We ran r2SCAN with HSE06 band edges on Au on Ba's site in Ba4AgAuO6 in Cmcm (site 8g at 0.15 0.93 0.25, in the growth that favours it most) (remark: further charges may be stable) and found that its formation energy at the VBM for charge state +1 is 2.34 eV, its formation energy at the VBM for charge state 0 is 2.66 eV, its formation energy at the VBM for charge state -1 is 3.46 eV, its formation energy at the VBM for charge state -2 is 5.97 eV and its formation energy at the VBM for charge state -3 is 8.44 eV.